DFT results

| crystal | case | method | remark | zirconium 3d5/2 core-electron binding energy shift (ΔCEBE) from the same level in the substrate [eV] |
|---|---|---|---|---|
| clean monoclinic ZrO2(-111) slab | surface Zr atom (bonded to 7 O; 1.4 Å below the surface's top heavy atom; one of 3 alike) | PBEsol ΔSCF on r2SCAN+rVV10 geometries | its lab check passed, but had no case like this; less sure for a transition metal in a compound | -0.21 |